Simulation summary

- C13H13N3OS [P21]: r2SCAN+rVV10 nearest neighbours (H–O) 0.99 Å, nearest neighbours (H–N) 1.01 Å, nearest neighbours (C–H) 1.08 Å, nearest neighbours (C–N) 1.30 Å, nearest neighbours (C–O) 1.35 Å, nearest neighbours (C–C) 1.37 Å
- Cu14PtPd [Amm2, no. 38]: r²SCAN nearest neighbours (Cu–Cu) 2.50 Å, nearest neighbours (Pd–Cu) 2.55 Å, nearest neighbours (Pt–Cu) 2.55 Å
- Zn3Au6Ag [P21/m, no. 11]: r²SCAN nearest neighbours (Au–Zn) 2.65 Å, nearest neighbours (Au–Au) 2.83 Å, nearest neighbours (Ag–Au) 2.90 Å
- Rh4SrAs3 [P4/mmm, no. 123]: r²SCAN nearest neighbours (Rh–As) 2.42 Å, nearest neighbours (Sr–As) 3.30 Å
- C12H12N4O8P2Zn2 [P21/c, no. 14]: r2SCAN+rVV10 nearest neighbours (O–H) 0.99 Å, nearest neighbours (C–H) 1.08 Å, nearest neighbours (C–N) 1.32 Å, nearest neighbours (C–C) 1.36 Å, nearest neighbours (P–O) 1.52 Å, nearest neighbours (Zn–O) 1.92 Å
- CuMg2 [Fddd, no. 70]: r²SCAN nearest neighbours (Cu–Cu) 2.60 Å, nearest neighbours (Mg–Cu) 2.69 Å
- NbKS3 [P21/m, no. 11]: r2SCAN+rVV10 nearest neighbours (Nb–S) 2.21 Å, nearest neighbours (K–S) 3.25 Å
- Au7Pd5Ca [Imm2, no. 44]: r²SCAN nearest neighbours (Pd–Pd) 2.68 Å, nearest neighbours (Pd–Au) 2.69 Å, nearest neighbours (Ca–Au) 3.06 Å
- Al8Fe4Gd [I4/mmm, no. 139]: r²SCAN nearest neighbours (Fe–Fe) 2.50 Å, nearest neighbours (Fe–Al) 2.53 Å, nearest neighbours (Gd–Al) 2.99 Å
- RhCoZr2 [Pmn21, no. 31]: r²SCAN nearest neighbours (Zr–Co) 2.56 Å, nearest neighbours (Zr–Rh) 2.61 Å
- AgIr2La2 [Immm, no. 71]: r²SCAN nearest neighbours (Ir–Ir) 2.62 Å, nearest neighbours (Ir–Ag) 2.82 Å, nearest neighbours (La–Ir) 2.96 Å
- UMg2K3S6 [C2/m, no. 12]: r²SCAN nearest neighbours (U–S) 2.64 Å, nearest neighbours (Mg–S) 2.66 Å, nearest neighbours (K–S) 3.15 Å